Computed values

With DFT (PBEsol), we obtain for Sr2Li2SiGe (space group P4mm) an E_f of -0.4 eV/atom.
With PET-OMat-S (machine-learned potential), we obtain for PdNiSi (space group P4/nmm) (remark: without LO-TO splitting) a top zone-centre optical mode of 414 cm-1.